formula & space group & functional & computed electronic band gap [eV] \\
\hline
cubic ScHf3P4 & Pm-3m & r²SCAN+rVV10 & 0.00 \\
cubic Ba7YF17 & F-43m & HSE06 & 8.24 \\
orthorhombic SrNb2O4 & Pbcm & r2SCAN & 1.34 \\
monoclinic AgAlF6 & C2/m & HSE06 & 3.55 \\
CuOsO4 & Cmmm & HSE06 & 1.72 \\
tetragonal Ge2SiO6 & P42/mnm & HSE06 & 4.73 \\
Mg3HgBe4F16 & P-4 & HSE06 & 6.16 \\
TlInWO6 & P321 & HSE06 & 3.29 \\
triclinic Cd7AlP16 & P1 & r²SCANh & 0.86 \\
trigonal HfTi2Sn3B2O9N2 & P312 & HSE06 & 2.40 \\
Ba4SbTe2Br & I4/mmm & r²SCAN+rVV10 & 0.83 \\
orthorhombic Li3Mn2N2 & Pmma & HSE06 & 0.00 \\